Formula  System  Theory  Gold–chlorine Wiberg bond order (WBO)  Smallest Wiberg bond order among the Au–OH2 bonds  Maximum Au–OH₂ Wiberg bond index
[AuCl(H2O)3]2+ (solvent: water)  singlet, square-planar structure  ωB97M-V/SMD//B3LYP-D4 with no outer waters  0.65  0.28  0.40